First-principles data

Q: What does SevenNet-l3i5 (machine-learned potential) give for La3TaO7 in C2221 (remark: without LO-TO splitting)?
A: The maximum zone-center phonon frequency (no LO-TO splitting) is 787 cm-1.

Q: What does PBEsol+D3 give for Al2BAs3 in Imm2 ((100) plane strained biaxially by -0.5%)?
A: The calculated E_gap is 0.59 eV.